[binary-encounter-Bethe (BEB) theory on G0W0 levels//ωB97X-D3(BJ)] gaseous WO2(OMe)2, name: dimethoxodioxotungsten (remark: not checked against measurements): total ionisation cross section σ_ion for 12 eV electrons = 0.188 Å², total ionisation cross section σ_ion for 15 eV electrons = 1.60 Å², total ionisation cross section σ_ion for 20 eV electrons = 4.96 Å², total ionisation cross section σ_ion for 30 eV electrons = 10.2 Å², total ionisation cross section σ_ion for 50 eV electrons = 15.1 Å², total ionisation cross section σ_ion for 70 eV electrons = 16.6 Å²
[binary-encounter-Bethe (BEB) theory on G0W0 levels//ωB97X-D3(BJ)] gaseous ScCl2(OMe), name: dichloro(methoxo)scandium (remark: not checked against measurements): total ionisation cross section σ_ion for 12 eV electrons = 0.213 Å², total ionisation cross section σ_ion for 15 eV electrons = 2.33 Å², total ionisation cross section σ_ion for 20 eV electrons = 5.85 Å², total ionisation cross section σ_ion for 30 eV electrons = 10.6 Å², total ionisation cross section σ_ion for 50 eV electrons = 14.4 Å², total ionisation cross section σ_ion for 70 eV electrons = 15.2 Å²
[binary-encounter-Bethe (BEB) theory on G0W0 levels//ωB97X-D3(BJ)] gaseous RhCl2Br, name: bromodichlororhodium (remark: not checked against measurements; a ground state's spin is unsure): total ionisation cross section σ_ion for 12 eV electrons = 0.698 Å², total ionisation cross section σ_ion for 15 eV electrons = 3.03 Å², total ionisation cross section σ_ion for 20 eV electrons = 7.08 Å², total ionisation cross section σ_ion for 30 eV electrons = 12.1 Å², total ionisation cross section σ_ion for 50 eV electrons = 16.0 Å², total ionisation cross section σ_ion for 70 eV electrons = 16.7 Å²
[binary-encounter-Bethe (BEB) theory on G0W0 levels//ωB97X-D3(BJ)] gaseous Ta(iPr)Cl4, name: tetrachloro(isopropyl)tantalum (remark: not checked against measurements): total ionisation cross section σ_ion for 12 eV electrons = 0.465 Å², total ionisation cross section σ_ion for 15 eV electrons = 3.63 Å², total ionisation cross section σ_ion for 20 eV electrons = 10.3 Å², total ionisation cross section σ_ion for 30 eV electrons = 19.2 Å², total ionisation cross section σ_ion for 50 eV electrons = 25.9 Å², total ionisation cross section σ_ion for 70 eV electrons = 27.1 Å²
[binary-encounter-Bethe (BEB) theory on G0W0 levels//ωB97X-D3(BJ)] gaseous HfF4(AsH3), name: (arsine)tetrafluorohafnium (remark: not checked against measurements): total ionisation cross section σ_ion for 12 eV electrons = 0.0341 Å², total ionisation cross section σ_ion for 15 eV electrons = 0.441 Å², total ionisation cross section σ_ion for 20 eV electrons = 2.95 Å², total ionisation cross section σ_ion for 30 eV electrons = 6.99 Å², total ionisation cross section σ_ion for 50 eV electrons = 10.9 Å², total ionisation cross section σ_ion for 70 eV electrons = 12.3 Å²